First-principles data

tin(IV) fluoride (001)/molybdenum diselenide (0001) / r2SCAN+rVV10 / W_sep: 0.239 J/m² / shortest interatomic distance across the interface: 3.09 angstrom / interface dipole (ID): 1.70 eV